A Mg dopant on a C site in 4H-SiC (P6₃mc, no. 186) (4H, C k site, neutral charge state, off-site Mg (interstitial–vacancy-like)) was studied in r2SCAN + T-matrix (remark: not checked against measurements), where its resonant phonon-scattering frequency equals 5.8 THz.
charge-compensated Y-doped tetragonal Hf₀.₅Zr₀.₅O₂ (P42/nmc) with Y on 6.25% of cation sites and vacancies on 1.56% of O sites (εxx = εyy = 0% referred to the polar phase's (001) plane, this phase's own lowest-energy orientation, one SQS realization, Hf₁₅Zr₁₅Y₂O₆₃) was studied in GGA-PBEsol (remark: the same calculation in r2SCAN+rVV10 missed its lab check; the tetragonal cell is distorted, and is tetragonal only on average), where its energy relative to the polar Pca21 film equals 26.7 meV per formula unit.
Within DD-PBE0 on HSE06 geometries, C on Al's site next to a vacancy of Al in α-Al2O3 (R-3c) (charge 0, spin 1, about C1 symmetry, nucleus: O with 4 Al at 1.85 to 2.07 Å, 2.45 Å from the atom with the most spin) (remark: the ground state is unsure) is found to have an isotropic ¹⁷O hyperfine coupling a of -10.5 MHz, an axial ¹⁷O hyperfine coupling b (A∥ = a + 2b) of -9.79 MHz and a net spin on the atom (in its Voronoi cell) of 0.109 electrons.
Within PBE0-D3(BJ)//ωB97X-D3(BJ), the CuH⁺ + CuH + 2e⁻ product channel of electron collisions with (CuH)2 in the gas phase (remark: not checked against measurements) is found to have a thermochemical threshold energy at 0 K of 10.62 eV.
Within r²SCAN, a vacancy of B next to interstitial H in h-BN (P63/mmc) (at the measured lattice, charge -1, C2v symmetry, atom: the defect's H, with 1 N as neighbours) is found to have a single-atom (Einstein) wavenumber (stiffest axis, with all other atoms held) of 3146 cm-1, a single-atom (Einstein) wavenumber (middle axis, with all other atoms held) of 1202 cm-1 and a single-atom (Einstein) wavenumber (softest axis, with all other atoms held) of 880 cm-1.
the gas-phase reaction Ti(iBu)Cl3 → TiHCl3 + Me2C=CH2 was studied in PBE0-D3(BJ), where its magnitude of the transition state's imaginary frequency equals 120 cm-1, its C-H distance in the transition state (breaking bond) equals 1.927 Å, its Ti-C distance in the transition state (breaking bond) equals 2.423 Å and its Ti-H distance in the transition state (forming bond) equals 1.662 Å.
Within LDA on rescaled PBEsol geometries, the step along [1-11] on the (110) surface of W (Im-3m, no. 229) (no reconstruction, monolayer-high) (remark: the same calculation in r2SCAN+rVV10 missed its lab check) is found to have a step formation energy per length (extrapolated to an isolated step from terraces 6.4 to 14.2 Å wide) of 205.7 meV/Å.
Within r²SCAN, the Cl-N pair (Cl_O–N_O) in β-Ga₂O₃ (0 charge state, on two oxygen sites, the first with 3 gallium neighbors at 1.84–1.94 Å, the second with 4 at 1.87–2.07 Å) (remark: such values missed their lab check) is found to have an initial-state O 1s binding-energy shift from the perfect crystal (mean over 2 atoms 2.4 Å from the defect's centre) of -0.32 eV, an initial-state O 1s binding-energy shift from the perfect crystal (mean over 2 atoms 2.7 Å from the defect's centre) of 0.01 eV, an initial-state O 1s binding-energy shift from the perfect crystal (mean over 2 atoms 3.8 Å from the defect's centre, the lower in value of 2 sorts there) of -0.15 eV, an initial-state O 1s binding-energy shift from the perfect crystal (mean over 2 atoms 3.8 Å from the defect's centre, the higher in value of 2 sorts there) of -0.08 eV, an initial-state O 1s binding-energy shift from the perfect crystal (mean over 2 atoms 3.9 Å from the defect's centre) of 0.29 eV and an initial-state O 1s binding-energy shift from the perfect crystal (one atom 4.4 Å from the defect's centre) of 0.22 eV.
Within DD-r2SCAN, Fe at an interstitial site in c-Si (lowest formation energy configuration for each q) is found to have an isotropic principal value of the elastic dipole (positive if it expands the crystal) (charge 0) of 0.4 eV.
Within DLPNO-CCSD(T)/CBS//B3LYP-D4 plus ωB97M-V/SMD solvation with no outer waters, the aqueous equilibrium [Si(OH)4] + C2H5NO2 ⇌ [Si(C2H4NO2)(OH)3] + H2O (ligand, in any protonation state: glycinate) (remark: not checked against measurements, and ωB97M-V/SMD's mean absolute error on binding constants is 8.1 log units) is found to have a log10 of the equilibrium constant at 25 °C of -4.8.
Within harmonic transition-state theory on RPBE//rev-vdW-DF2, the conversion of adsorbed MoBr₄ and adsorbed SiCl₃ into adsorbed MoBr₃ and adsorbed SiBrCl₃ on Si-terminated tetragonal MoSi₂(112) (remark: close to its periodic image, so may depend on the cell's size; further bonds break past the saddle) is found to have a log10 of the forward rate constant in s⁻¹ (200 °C, per site at unit coverages) of -7.0, a log10 of the forward rate constant in s⁻¹ (300 °C, per site at unit coverages) of -3.6, a log10 of the forward rate constant in s⁻¹ (400 °C, per site at unit coverages) of -1.2 and a log10 of the backward rate constant in s⁻¹ (300 °C, per site at unit coverages) of -9.9.
F* on clean Cu₂O(111) (surface concentration 0.81E14 cm-2) was studied in r2SCAN+rVV10 (remark: the gap nearly closes, so it's sensitive to the cell and method; distant slab atoms move, so it may depend on the cell's size; the surface is metastable, as it has a lower form), where its shortest bond from adsorbate F to surface Cu equals 1.79 Å.
Within rev-vdW-DF2, SiFI3 adsorbed on Si-terminated C49-TiSi2(021) (axes a < c < b) (remark: some starts fell apart, so it may be short-lived) is found to have a F-Si bond length within the adsorbate of 1.60 Å and a longest Si-I bond length within the adsorbate of 2.45 Å.
Al at the Σ11 (113)[1-10] symmetric tilt grain boundary in fcc Ir (substitutional at Ir site, 2.72 solute atoms/nm²) was studied in PBEsol + Landauer transport (remark: the same calculation in r2SCAN missed its lab check on pure metals' clean boundaries; may not be converged), where its specific resistance added to the clean boundary's equals 0.191 fΩ m², its specific resistance equals 0.470 fΩ m², its mean electron reflection probability equals 49.0 % and its Landauer conductance per area equals 1.044 ×10¹⁵ S/m².
Within PBE0-D3(BJ)/SMD//B3LYP-D4 with no outer waters, the aqueous conversion of [Cu(C6H4O2)(H2O)2] (distorted tetrahedral, doublet, ligand bound by 2 phenolic O) to [Cu(C6H4O2)(H2O)] (T-shaped, doublet, ligand bound by 2 phenolic O) (balanced by liquid water; ligand, in any protonation state: catecholate) (remark: not checked against measurements; a ligand is largely a radical, so the oxidation state is only formal) is found to have a standard Gibbs energy change at 25 °C of -6.1 kJ/mol.
Within LAK, fcc Ca (Fm-3m, no. 225) (after r2SCAN structural relaxation) is found to have a ballistic conductance per area (across the (001) plane) of 0.550 ×10¹⁵ S/m², a ballistic conductance per area (across the (110) plane) of 0.525 ×10¹⁵ S/m² and a ballistic conductance per area (across the (111) plane) of 0.520 ×10¹⁵ S/m².